{"formula": "inward diffusion of B at the ferromagnetic Co(0001) surface", "case": "boron at 2.1 atoms per nm², moving from its lowest energy minimum at depths up to 2.15 Å to its lowest at depths of 2.15 to 4.3 Å", "xc": "r2SCAN+rVV10 on rescaled rev-vdW-DF2 geometries", "remark": "not checked against measurements; a lower route may have been missed", "overall electronic energy barrier (w/o ZPVE) [eV]": 2.01}
{"formula": "Ru(0001), with a quarter layer of O in hcp hollows (2×2)", "case": "reaction MoO2Cl2 → MoO2Cl* + Cl*, 1.01 nm² cell", "xc": "r2SCAN+rVV10", "remark": "not checked against measurements", "ΔE_r for forming the adsorbed products from the non-interacting reactants, with the surface annealed [eV]": -3.06}
{"formula": "ReBe2", "sg": "P63/mmc", "xc": "r2SCAN with spin–orbit coupling + Boltzmann transport", "remark": "the same calculation in r2SCAN missed its lab check", "electron mean free path in the a direction at 295 K, as the ρλ product over the electron-phonon resistivity [nm]": 6.02, "electron mean free path λ along c at 295 K, from the ρλ product and the phonon-limited resistivity [nm]": 6.09, "current-weighted electron mean free path along the a axis at 295 K [nm]": 6.42, "electron mean free path along [001], weighted by contribution to the current, at 295 K [nm]": 6.68}
{"formula": "the reaction Rh(EtCp)* → Rh(cyclo[C(CHCH3)CHCHCHCH])* + H* on Rh(111) precovered with 3.0 I per nm²", "case": "1.01 nm² cell", "xc": "rev-vdW-DF2", "d_TS(C-H), breaking bond [Å]": 1.53, "absolute value of the transition-state imaginary frequency, frozen slab [cm-1]": 883, "q_Bader(ads) at the TS [e]": 0.14, "ZPE correction to E_a,fwd [eV]": -0.19}
{"formula": "SiO2 on the polar faces of GaN", "case": "interstitial H (charge +1; 2.5 Å into the GaN from the interface at the N face (000-1) of GaN; nearest its centre are H at 0.0 Å, N at 1.0 Å and Ga at 2.2 Å) in a stack", "xc": "PBEsol on HSE06 geometries", "remark": "atoms' shifts narrowly missed their lab check; one small model of the interface", "initial-state N 1s binding energy shift due to the defect, for a single atom 3.0 Å from the defect centre [eV]": 0.67, "defect-induced initial-state N 1s binding-energy shift averaged over 2 atoms 3.2 Å from the defect center [eV]": 0.38, "mean initial-state N 1s core-level shift (CLS) in binding energy due to the defect for 3 atoms at 3.3 Å from its centre (lower in value of 2 inequivalent sets there) [eV]": 0.37, "defect-induced N 1s core-level binding energy shift (initial-state approximation, single atom at 3.3 Å from the defect centre, higher-valued of 2 groups there) [eV]": 0.40, "defect-induced initial-state Ga 2p binding-energy shift averaged over 2 atoms 3.3 Å from the defect center [eV]": 0.45}
{"formula": "dried a-SiO2 with strained, exposed Si sites and 1.4 free OH/nm²", "case": "reaction Mo(CO)6 → MoC6O6* (in which the surface's Si-O bond parts), 10 Pa gas pressure, 1.45 nm² cell", "xc": "transition-state theory on ωB97M-V//r2SCAN+rVV10", "remark": "r2SCAN+rVV10 missed its lab check on sticking probabilities; one patch of a glass that a learned potential made; the product can fall back, so it assumes a further step that takes 1 s; the slab has a lower form; with estimated vibrations", "log10 of the net turnover frequency in s⁻¹ at 150 °C, neglecting competing reactions": -12.1, "log10 of the net turnover frequency in s⁻¹ at 250 °C, neglecting competing reactions": -12.2, "log10 of the net turnover frequency in s⁻¹ at 350 °C, neglecting competing reactions": -12.3, "log10 of the net turnover frequency in s⁻¹ at 450 °C, neglecting competing reactions": -12.4}
{"formula": "the reaction CHCO* + O* → CCO* + OH* on Cu(111)", "xc": "r2SCAN+rVV10//rev-vdW-DF2", "remark": "not checked against measurements", "ΔE_rxn (species adsorbed separately) [eV]": -0.65}
{"formula": "fcc Cu(111) / 1 atomic plane of hcp Ru(0001) / fcc Cu(111) junction", "case": "layers named in order from the bottom, domain matching 13:12:13 in surface cells, strain within 1.8%, close-packed rows offset in azimuth by 16° then 16° relative to the preceding layer, two leads crystallographically aligned", "xc": "LDA + Landauer transport", "remark": "the same calculation in r2SCAN missed its lab check on sharp joins of pure metals; an idealized interface; a layer is distorted or partly rebuilt; its magnetic state is unsure; a lower structure may exist", "Sharvin-corrected specific resistance [fΩ m²]": 0.445, "mean electron reflectivity [%]": 33.1, "areal Landauer conductance [×10¹⁵ S/m²]": 0.7434}
{"formula": "CO(a) → C(a) + O(a) over the Al/Co-terminated CoAl(110) facet", "xc": "RPBE//rev-vdW-DF2", "forward barrier E_a,fwd, referenced to the adsorbed reactant [eV]": 2.34, "E_a,app (from the gas-phase reactant) [eV]": 0.44}
{"formula": "zinc-blende SiGe", "sg": "F-43m", "case": "C on Si's site next to interstitial H, an ordered alloy, charge 0, spin 1/2, about C3v symmetry, nucleus: Ge with 4 Si at 2.40 to 2.41 Å, 3.92 Å from the atom with the most spin, mean of 6 alike", "xc": "HSE06 hybrid DFT", "remark": "the isotropic part lacks core polarization", "⁷³Ge Fermi contact hyperfine interaction [MHz]": -3.24, "⁷³Ge dipolar hyperfine constant T (A∥ = a_iso + 2T) [MHz]": -0.17}
{"formula": "amorphous 10:1:1 indium-gallium-zinc oxide", "case": "O atom (neighbours Ga at 1.87 Å (which has 5 O), In at 2.09 Å (6 O), In at 2.19 Å (5 O)), undefected host, quenched structure no. 3, broadening width 1 eV, energies corrected to reproduce the experimental peak in ZnO", "xc": "LAK with a full core hole on r2SCAN geometries", "remark": "not checked against measurements; a learned potential made the glass", "oxygen K-edge photoabsorption cross section at peak 1 of 2 [Mb]": 0.90, "O K-edge absorption cross section at the 2nd of 2 peaks [Mb]": 0.64}
{"formula": "H-terminated 4H-SiC(0001) (one H per surface Si atom)", "case": "reaction Si-H* + MoO2Cl2 → Si-Cl* + MoHO2Cl, 10 Pa gas pressure, 0.98 nm² cell", "xc": "transition-state theory on ωB97M-V//r2SCAN+rVV10", "remark": "r2SCAN+rVV10 missed its lab check on sticking probabilities; on the hexagonally stacked one of this polytype's two terraces; with estimated vibrations", "log10 of the net turnover frequency in s⁻¹ at 150 °C, neglecting competing reactions": -16.6, "log10 of the net turnover frequency in s⁻¹ at 250 °C, neglecting competing reactions": -13.6, "log10 of the net turnover frequency in s⁻¹ at 350 °C, neglecting competing reactions": -11.5, "log10 of the net turnover frequency in s⁻¹ at 450 °C, neglecting competing reactions": -10.0}
{"formula": "CH3 adsorbed on bare TiN(100)", "case": "coverage 0.86 per nm², intact", "xc": "RPBE", "shortest interfacial C-Ti bond, adsorbate C to substrate Ti [Å]": 2.21}
{"formula": "polar o-ZrO2 with 3.12% of the cations replaced by Mg and 1.56% of the O sites left vacant as compensation", "case": "(111) film, +1% biaxial strain, one Zr31MgO63 SQS", "xc": "r2SCAN meta-GGA", "remark": "not checked against measurements", "theoretical E_g (counting any defect levels) [eV]": 4.06}
{"formula": "perovskite SrTiO3 with 1 Zn substituting for Ti and 1 O vacancy per 4 formula units", "case": "lowest-energy configuration found, relaxed at zero stress, space group Cm, pseudocubic axes a ≤ b ≤ c, single domain, clamped, 0 K", "xc": "r2SCAN+rVV10 with PBEsol's Born charges and ε∞", "remark": "this method missed its lab check; the cell is polar, so this may be a frozen ferroelectric's response; its symmetry isn't settled; omits the quantum motion that keeps real SrTiO3 non-polar", "dielectric constant along b between fields of ±1 MV/cm": 126, "field-induced polarization along b at 1 MV/cm [μC/cm2]": 11.04, "energy storage density at 1 MV/cm along b [J/cm³]": 4.49}
{"formula": "gas-phase reaction GeH2Br2 → GeHBr2 + H", "xc": "a collision-limit estimate on ωB97M(2)//PBE0-D3(BJ)", "remark": "not checked against measurements", "maximum possible log10 k∞ at 200 °C, k∞ in s⁻¹": -19.8, "maximum possible log10 k∞ at 300 °C, k∞ in s⁻¹": -13.3, "maximum possible log10 k∞ at 400 °C, k∞ in s⁻¹": -8.8}
{"formula": "InAs", "case": "In-site Li, 1E20 defects/cc, defect charge -2, free-carrier scattering off", "xc": "HSE06 (partly with r2SCAN force constants) + T-matrix and Boltzmann transport", "remark": "the same calculation in r2SCAN missed its lab check on dopants that give free carriers; the change in the bonds probably reaches beyond the atoms calculated", "phonon thermal conductivity at room temperature with the defect's mass mismatch but unchanged force constants [W m-1 K-1]": 21.0}
{"formula": "amorphous SiOCN with 11% H (modelled as Si40O40N18C10H14)", "case": "one triplet O2 molecule, at one cell's bottleneck, in a ring of 11 Si, 1 C, 3 N and 7 O atoms, centred 2.2 Å from the nearest atom of the undisturbed glass, closest contact O to H 2.36 Å", "xc": "transition-state theory on r2SCAN+rVV10", "remark": "not checked against measurements; the glass is a bond-switching model; the search can miss sites where the gas takes an electron or reacts; uncertain by an order of magnitude or more; a real film may be far more permeable", "log10 permeability coefficient (mol m⁻¹ s⁻¹ Pa⁻¹) for that cell at 25 °C, dilute gas": -15.5, "log10 permeability coefficient (mol m⁻¹ s⁻¹ Pa⁻¹) for that cell at 200 °C, dilute gas": -15.2, "log10 permeability coefficient (mol m⁻¹ s⁻¹ Pa⁻¹) for that cell at 400 °C, dilute gas": -15.0}
{"formula": "H loss from adsorbed MoO(NH3)Cl2 to give MoO(NH2)Cl2* and H* on β-Mo2N(001) with Mo/N termination", "xc": "optB88-vdW//rev-vdW-DF2", "remark": "this method puts whole depositions too far uphill", "ΔE_rxn (species adsorbed separately) [eV]": -1.03}
{"formula": "aqueous-phase scission of the indium–oxygen bond in InF2(H2O)-OIn(OH)2(H2O) (a molecular model for In2O3) by HF", "case": "3 extra explicit H2O, [etchant] = 1 M, incoming ligand coordinates to the metal first", "xc": "r2SCAN-D4/SMD//B3LYP-D4", "remark": "this method missed its lab check; the change with temperature is unreliable; the metal has fewer neighbors than in many solids, so may react far more easily than its film; the metal may hold too few waters; ωB97M-V's barriers on metals are below measured ones; forms with a further bridge, which can be much lower, were left out", "base-10 logarithm of the per-bond Eyring rate in s⁻¹ at 80 °C and an etchant concentration of 1 mol L⁻¹": 5.9}
{"formula": "cluster of 5 Ta atoms on Ir(111)", "case": "most stable configuration found, no reaction with the surface", "xc": "DFT (PBEsol)", "remark": "the same calculation in r2SCAN+rVV10 missed its lab check; rests on an intact structure that is metastable against reacting with the surface", "adatom detachment energy (one atom, final state an isolated adatom) [eV]": 0.11}
{"formula": "encounter complex of NbF5 and SiF2 preceding the gas-phase insertion that yields Nb(SiF3)F4", "case": "S = 0", "xc": "r2SCAN-D4//ωB97X-D3(BJ)", "remark": "not checked against measurements", "enthalpy relative to the separated reactants at 298 K [kJ/mol]": -53.2}
{"formula": "Al(CH3)ClI(a) → AlClI(a) + CH3(a), θ-CuAl2(001), Al termination", "xc": "optB88-vdW//rev-vdW-DF2", "remark": "this method puts whole depositions too far uphill", "ΔE_rxn (species adsorbed separately) [eV]": 0.19}
{"formula": "amorphous In-Ga-Zn oxide (In:Ga:Zn = 2:1:3)", "case": "O atom (bonded to 1 In, 1 Ga and 2 Zn; 2.93 Å from the defect) at an O vacancy holding two H (charge 0; as two H on metals; the missing O was bonded to 1 In, 1 Ga and 2 Zn; nearest metals Ga at 1.9 Å, Zn at 2.1 Å, Zn at 2.1 Å, In at 2.4 Å and Zn at 3.3 Å)", "xc": "r2SCAN meta-GGA", "remark": "not checked against measurements; a learned potential made the glass; with the core hole its sign may differ", "initial-state ΔBE(O 1s) vs. the O mean in the defect-free film [eV]": 0.26, "initial-state chemical shift of the O 1s XPS binding energy from the same atom's defect-free value [eV]": 0.05}